Crystal	Symmetry	System	Theory	Result
CaCu5AlGa	Cmcm	-	DFT-PBEsol	density of states N(E) averaged over approximately E_F ± 0.4 eV 0.311 states/eV per atom
VCu3	P6_3/mmc	at the lattice parameters of VPd3	DFT-PBEsol	bulk modulus K 63 GPa